Simulation summary

Calculations on AgCoSe2 (space group I-42d) with DFT (LDA) yield an E_form of -0.04 eV atom⁻¹. With optB86b-vdW, we obtain for BaMgCu2P2 (space group P-3m1) (+0.5% equibiaxial strain in (11-20)) a D(E) averaged from about 0.2 eV below to about 0.2 eV above E_F of 0.118 states/eV per atom. Calculations on VZrTaO6 (space group P42nm) with hybrid DFT (HSE06) (remark: doubtful: it includes the strain energy of another functional's geometry) yield an E_form of -3.11 eV atom⁻¹. Calculations on BaSrNBr (space group R3m) with PET-OMAD-S (machine-learned potential) yield an E_form of -1.37 eV atom⁻¹. Calculations on Cu5Au (space group C2/m) (with the lattice vectors of Cu5In) with DFT (PBEsol) yield a wavenumber of the lowest-lying optical phonon at the Brillouin zone centre (negative if imaginary) of 84.83 cm^-1. With hybrid DFT (HSE06), we obtain for Al6AsSb5 (space group P3m1) a computed band gap of 1.11 eV. With TPSS, we obtain for CaAu5 (space group F-43m) a D(E) averaged from about 0.4 eV below to about 0.4 eV above E_F of 0.350 states/eV per atom. Calculations on TaTiW6 (space group P4/mmm) with mBEEF yield an E_form of -0.09 eV atom⁻¹. Calculations on Zn3Ag (space group Cmmm) with DFT (PBEsol) yield a D(E) averaged from about 0.2 eV below to about 0.2 eV above E_F of 0.253 states/eV per atom and an average electron speed at the Fermi level of 10.76 10⁵ m/s. Calculations on KMgSbCl6 (space group P312) with DFT (PBEsol) yield a V/N of 29.4 Å3/atom. Calculations on InGaSSe (space group C2/m) with rVV10 yield a directional harmonic mean hole mass ⟨1/m_h*⟩⁻¹ of 0.414 m_0, a VRH shear modulus G of 14.59 GPa, a Young's modulus (Voigt–Reuss–Hill average) of 36.99 GPa and a Voigt-Reuss-Hill Poisson ratio ν_VRH of 0.268. Calculations on Cs2HfBr5I (space group I4mm) (uniaxial [110] strain of -2%) with DFT (r2SCAN) yield an average Poisson strain of 0.707 %. Calculations on BeHF (space group I212121) (-3% biaxial strain in the (100) plane, other dimensions held) with DFT (PBEsol) yield a static dielectric constant ε_0 of 3.7. With PBEsol0, we obtain for In5GaP5As (space group P3m1) (+1% equibiaxial strain in (11-20)) a computed E_g^dir of 1.379 eV. Calculations on LaPd2As2 (space group Fmmm) with PET-OMat-S (machine-learned potential) yield a V/N of 19.9 Å3/atom. With DFT (r2SCAN), we obtain for Mg2ZnBN3 (space group P63/mmc) an average electron effective mass of 0.25 m_0.